ScZr2Al [P4/mmm, tetragonal], Hf at the Zr position, 1 in every 16 substituted
functional: PBEsol
density of states within about 0.4 eV of the Fermi level: 0.942 states/eV per atom

Mg4Ag5Zn [P4/mmm]
functional: r2SCAN
volume: 17.5 Å³ per atom

HfSeHBr [R3m, rhombohedral], 2D sheet, number of layers: 2
functional: r²SCAN+SOC
remark: doubtful
ionization energy: 6.27 eV

HfSSe, 2D sheet
functional: PBEsol
electron affinity: 5.22 eV